Simulation summary

compound, space group, functional, cell volume per atom [Å^3/atom]
Ba2SrNb3O9, "P-3m1, #164", MACE-MPA-0 (machine-learned potential), 14
AlGa3N4, "P3m1, #156", DFT-PBEsol, 11